Calculated properties

Formula, Space group, Case, Method, Result
Mo₂Nb, P3̄m1, "(0001)-oriented surface, d_slab = 5.6 Å", DFT (PBE), mean nearest-neighbour distance 2.547 angstrom; film thickness (nucleus to nucleus) 4.073 angstrom; separation of the closest pair of atoms 2.480 angstrom
C54 titanium disilicide, -, "(100)-oriented surface, d_slab = 6.0 Å", DFT (PBEsol), mean nearest-neighbour distance 2.471 angstrom; film thickness (nucleus to nucleus) 4.678 angstrom; separation of the closest pair of atoms 2.436 angstrom
indium, I4/mmm, "(001)-oriented surface, d_slab = 10.8 Å", DFT (PBEsol), mean nearest-neighbour distance 3.290 angstrom; film thickness (nucleus to nucleus) 8.867 angstrom
TaNbCN, R3m, "(11-20) surface, 7.8 Å film", DFT (PBEsol), mean nearest-neighbour distance 2.092 angstrom; film thickness (nucleus to nucleus) 6.327 angstrom; separation of the closest pair of atoms 2.055 angstrom
rhombohedral antimony selenide, -, "sheet, number of layers: 2", PBE+D3(BJ), mean nearest-neighbour distance 2.829 angstrom; geometric thickness (center to center of the outermost atoms) 16.28 angstrom; average spacing between adjacent layers 9.409 angstrom
MoW, Cmmm, "(010)-oriented surface, d_slab = 4.4 Å", DFT (PBEsol), mean nearest-neighbour distance 2.572 angstrom; film thickness (nucleus to nucleus) 2.150 angstrom; separation of the closest pair of atoms 2.488 angstrom
NiPdSeTe, P3m1, "(112̄0)-oriented surface, d_slab = 4.0 Å", DFT (PBE), mean nearest-neighbour distance 2.434 angstrom; film thickness (nucleus to nucleus) 2.772 angstrom; separation of the closest pair of atoms 2.332 angstrom
SnGe₃Te₄, Cm, "(010)-oriented surface, d_slab = 6.3 Å", DFT (PBEsol), mean nearest-neighbour distance 2.711 angstrom; film thickness (nucleus to nucleus) 4.293 angstrom; separation of the closest pair of atoms 2.563 angstrom
ZnHg₂S₂Se, P3m1, "(112̄0)-oriented surface, d_slab = 6.2 Å", DFT (PBE), mean nearest-neighbour distance 2.453 angstrom; film thickness (nucleus to nucleus) 4.805 angstrom; separation of the closest pair of atoms 2.312 angstrom
InMg, -, "(110) film, roughly 9 Å in thickness, a {100} face of the cubic parent, outermost indium substituted with silver", DFT (PBEsol), mean nearest-neighbour distance 2.916 angstrom; geometric thickness (center to center of the outermost atoms) 6.600 angstrom; separation between a replacement atom and the closest atom in the rest of the thin film 2.852 angstrom
CaC2-type barium peroxide, -, "(110)-oriented surface, d_slab = 16.0 Å", r2SCAN meta-GGA, mean nearest-neighbour distance 1.889 angstrom; film thickness (nucleus to nucleus) 13.36 angstrom; separation of the closest pair of atoms 1.492 angstrom
monoclinic zirconia, P2₁/c, "(010)-oriented surface, d_slab = 7.9 Å", DFT (PBE), mean nearest-neighbour distance 2.021 angstrom; film thickness (nucleus to nucleus) 6.821 angstrom; separation of the closest pair of atoms 1.924 angstrom
HgP4, P21/c, "(010) surface, 13.0 Å film", r2SCAN meta-GGA, mean nearest-neighbour distance 2.258 angstrom; film thickness (nucleus to nucleus) 12.11 angstrom; separation of the closest pair of atoms 2.143 angstrom
Pb2SSe, P4/mmm, "(110) surface, 12.0 Å film", DFT (PBEsol), mean nearest-neighbour distance 2.805 angstrom; film thickness (nucleus to nucleus) 9.069 angstrom; separation of the closest pair of atoms 2.721 angstrom
gold diantimonide, Pa3̄, "(001)-oriented surface, d_slab = 6.8 Å", DFT (PBE), mean nearest-neighbour distance 2.752 angstrom; separation of the closest pair of atoms 2.749 angstrom
InBiSe₂Te, R3m, "sheet, 1L", PBE+D3(BJ), mean nearest-neighbour distance 2.848 angstrom; geometric thickness (center to center of the outermost atoms) 7.017 angstrom; lattice constant a 4.130 angstrom